Calculated properties

According to HSEsol, GaRuSr$_{2}$ (R3m) (at 4.5 GPa) has a lowest optical phonon frequency at Γ (imaginary shown as negative) of 84.66 1/cm.
According to GGA-PBEsol, Ga2S3 (R-3) has a lowest optical phonon frequency at Γ (imaginary shown as negative) of 74.29 1/cm.